First-principles data

compound; space group; system; theory; remark; result
LaMg8; #139; (110) face; r2SCAN; -; specific surface energy 0.8 J m⁻²
Nb2Au; #67; -; r2SCAN; -; calculated Eg 0.0 eV
Ba2Sr2ZnTiSb2O12; #148; (11-26) face, against: water; band alignment (HSE06, as a correction to r2SCAN+rVV10); about 1.1 eV less on a face of like energy; HSE06 driving force for water oxidation at pH 7 1.69 eV
smithsonite (zinc carbonate); #167; -; r2SCAN+U, scaled to measurement; -; Mn²⁺ luminescence energy from r2SCAN+U 1.90 eV
Na3CdOF3; #123; -; r2SCAN+rVV10; -; formation energy -2.5 eV atom⁻¹
Nb2MoCN2; #38; (015) face; PBEsol; -; specific surface energy 3.1 J m⁻²
Co2Mn3O9; #2; element: O; r2SCAN+U; -; E_f(V_O) at the surface 0.83 eV
Ga7As3O18; #14; -; HSE06; -; calculated Eg 3.9 eV